First-principles data

crystal, symmetry, system, method, result
rhombohedral Sr-Mg-Cd compound Sr₂Mg₃Cd, R3̄m, -, DFT-r2SCAN, cell volume per atom 30.1 Å³ per atom
monoclinic sodium palladium bismuth antimonide Na₈PdBi₇Sb₂, Pm, -, r2SCAN+rVV10, cell volume per atom 26.8 Å³ per atom
orthorhombic Na2 S1 Se2 Ti1, Imm2, -, DFT-HSE06, theoretical minimum direct energy gap 2.29 eV
monoclinic Be1 F4 O4 P2, C2, gap: G0W0, the Bethe-Salpeter equation (on r2SCAN's bands), "S1 exciton binding energy (BSE) 2.046 eV; energy separation from S1 to the first bright excitonic state 0.000 meV; energy of the first non-dark singlet exciton relative to the lowest singlet 0.000 meV; total oscillator strength of the lowest bright exciton 0.15 per nm³; f_osc (first bright exciton, optimal polarization) 0.5 per nm³; singlet–triplet energy gap ΔEST 411.2 meV"
orthorhombic gadolinium thorium iridium hydride GdThIr₂H₄, Amm2, -, DFT-r2SCAN, heat of formation -0.73 eV/atom
Y2GaI2, P-3m1, -, r2SCAN+rVV10, heat of formation -1.20 eV/atom
trigonal neodymium terbium oxide NdTbO₃, P3m1, compare: mixture, RPBE against the same mixture, E_RPBE(compound) − E_RPBE(competing-phase mixture) 72 meV atom⁻¹
orthorhombic cerium iridium nitride Ce₂IrN₃, Immm, -, DFT-r2SCAN, cell volume per atom 14.1 Å³ per atom